GeSnS2Se2 [Cm] by GAM → theoretical energy gap 0.61 eV
In2AlNSb2 [I-4m2] by DFT-r2SCAN → average volume per atom 25.7 Å3/atom